Calculated properties

With r²SCAN, we obtain for rhombohedral PtTe (R3m) (non-spin-polarized) an enthalpy of formation of -0.2 eV/atom.